Compound & System & Theory & Bader charge of Sr [e] & Hirshfeld moment of Sr [μB] & Net spin moment [μB] & Shortest Sr-O distance [Å] & Shortest Sr-Se distance [Å] & Shortest Sr-Mo distance [Å] \\
\hline
single Sr atom on freestanding monolayer 1H-MoSe$_2$ with an O_Se substitutional defect in the upper face & at its adsorption site for approach from above & r2SCAN+rVV10 & 1.60 & 0.00 & 2 & 2.20 & 3.13 & 3.52 \\